Formula & Space group & Case & Method & Result \\
\hline
Rh$_3$Pt$_3$B$_2$ & Cmcm & - & r²SCAN & partial DOS of Rh 4d states at E$_F$ per eV and Rh atom 0.90; partial DOS of Pt 5d states at E$_F$ per eV and Pt atom 0.64; partial DOS of B 2p states at E$_F$ per eV and B atom 0.095 \\
NbAsO4 & Pna21 & - & r²SCAN & bulk modulus B 64.6 GPa \\
KNaCuP2O7 & P21/c & - & r²SCAN & energy above the convex hull 0.0 meV per atom; cohesive energy 4.90 eV atom⁻¹; ρ 3.02 g cm⁻³ \\
Cs$_8$As$_2$Se & Immm & - & r²SCAN+rVV10 & minimum Cs–Se interatomic distance 3.57 Å; minimum Cs–As interatomic distance 3.67 Å; distance between nearest cesium atoms 3.70 Å \\
RaMnI$_4$ & I4$_1$/amd & - & r²SCAN+U+rVV10 & enthalpy of formation -1.4 eV atom⁻¹ \\
Hf2V3Ir & R-3m & - & r²SCAN & elastic constant C$_{11}$ 291 GPa; elastic constant C$_{12}$ 132 GPa; elastic constant C$_{13}$ 151 GPa; elastic constant C$_{33}$ 336 GPa; elastic constant C$_{44}$ 98.6 GPa; elastic constant C$_{14}$ 14.3 GPa \\
Y$_3$Bi$_5$O$_{12}$ & I$\bar{4}$3m & - & r²SCAN shifted to the HSE06 gap & E$_{onset}$ (direct absorption, α = 10/μm) 3.98 eV; direct absorption coefficient at 589 nm 0.00 per μm; η$_{max}$ of an ideal 0.5 μm thick solar cell (direct transitions only) 0.1 % \\
Fe$_7$Co$_4$Ga & P$\bar{1}$ & - & r²SCAN & avg. Bader charge (Fe) 0.12 e; avg. Bader charge (Co) -0.19 e; avg. Bader charge (Ga) -0.06 e \\
C$_{24}$H$_{32}$N$_2$O$_4$ & P$\bar{1}$ & - & r²SCAN+rVV10 & electron m* at 8° relative to [111] 15 m0; electron effective mass m$_e$* at 22° from a 19 m0; electron m* at 24° relative to [01$\bar{1}$] 47 m0 \\
rock-salt scandium bismuthide & - & - & r²SCAN+rVV10 & g(E$_F$) 0.16 per eV per atom \\
TlAgPuCl6 & P-31c & - & r²SCAN+U & avg. Bader vol. (Tl) 33.6 Å3; avg. Bader vol. (Ag) 19.6 Å3; avg. Bader vol. (Pu) 18.1 Å3; avg. Bader vol. (Cl) 33.4 Å3 \\
Cs2MnTaS4 & Fddd & - & r²SCAN+rVV10 & absolute value of the spin moment μ$_S$ at the Mn site (SOC included) 3.67 μ_B; net spin magnetic moment including spin–orbit interaction 4.00 μB per formula unit \\
Pb$_2$Sn$_3$Se$_6$ & C2/m & 119Sn Mössbauer spectrum & r²SCAN+rVV10 & average Mössbauer isomer shift (IS) referenced to CaSnO$_3$ or SnO$_2$ 3.00 mm/s \\
Cd$_5$OS$_4$ & I$\bar{4}$m2 & - & r²SCAN & E(VB) − E(VB−1) 0.00 eV \\
ScMgPd & I4mm & - & r²SCAN & enthalpy of formation -0.6 eV atom⁻¹ \\
RbMgVBr$_6$ & C2 & - & r²SCAN+U+rVV10 shifted to the HSE06 gap & calculated optical absorption onset relative to E$_g$ 0.08 eV; E$_{onset}$ (direct absorption, α = 10/μm) 4.11 eV; direct absorption coefficient at 589 nm 0.00 per μm; η$_{max}$ of an ideal 0.5 μm thick solar cell (direct transitions only) 6.2 % \\